formula  space group  method  result
monoclinic Hf₃Ni₂Pd₂As₄  Pm  r²SCAN  mean Bader charge (Hf) 1.70 e; mean Bader charge (Ni) -0.18 e; mean Bader charge (Pd) -0.47 e; mean Bader charge (As) -0.95 e
orthorhombic La₃Ir₃Si₂  Pnma  r²SCAN  mean Bader charge (La) 1.45 e; mean Bader charge (Ir) -1.77 e; mean Bader charge (Si) 0.47 e
Ca₆Si₆O₁₇(OH)₂ xonotlite  P1̄  r²SCAN  mean Bader charge (Ca) 1.64 e; mean Bader charge (H) 0.58 e; mean Bader charge (Si) 3.33 e; mean Bader charge (O) -1.63 e
tetragonal InSn₄S₅  I4/m  r²SCAN  mean Bader charge (In) 1.01 e; mean Bader charge (Sn) 1.06 e; mean Bader charge (S) -1.05 e
cubic V₆CoGe  Pm3̄  r²SCAN  mean Bader charge (V) 0.48 e; mean Bader charge (Co) -1.46 e; mean Bader charge (Ge) -1.43 e
Ba3OSe2  C2/c  r2SCAN+rVV10  mean Bader charge (Ba) 1.45 e; mean Bader charge (O) -1.45 e; mean Bader charge (Se) -1.45 e
hexagonal Ti₂Fe₃Al  P6₃/mmc  r²SCAN  mean Bader charge (Ti) 1.25 e; mean Bader charge (Fe) -1.19 e; mean Bader charge (Al) 1.09 e
cubic CaIrAs  P2₁3  r²SCAN  mean Bader charge (Ca) 1.44 e; mean Bader charge (Ir) -1.08 e; mean Bader charge (As) -0.36 e
Ba2SrMgO  P4/mmm  r2SCAN+rVV10  mean Bader charge (Ba) 0.97 e; mean Bader charge (Sr) 1.16 e; mean Bader charge (Mg) -1.57 e; mean Bader charge (O) -1.53 e
Y2CuGa  P4/mmm  r²SCAN  mean Bader charge (Y) 1.51 e; mean Bader charge (Cu) -1.48 e; mean Bader charge (Ga) -1.54 e
CeNiIn4  Cmcm  r²SCAN  mean Bader charge (Ce) 1.35 e; mean Bader charge (Ni) -0.65 e; mean Bader charge (In) -0.17 e
monoclinic NbNi₂TeSe₂  P2₁/m  r2SCAN+rVV10  mean Bader charge (Ni) 0.01 e; mean Bader charge (Nb) 1.45 e; mean Bader charge (Te) -0.17 e; mean Bader charge (Se) -0.64 e